Calculated properties

InGaNSb (space group R3m, rhombohedral) by PET-OMat-S (machine-learned potential) (remark: without LO-TO splitting) => highest Γ-point phonon frequency 506 cm-1
TaW5N6 (space group Pm, monoclinic), +1.6% isotropic strain within the (001) plane by r2SCAN => distance from W to its farthest first-shell neighbor 2.299 Å, strain perpendicular to the (001) plane -1.354 %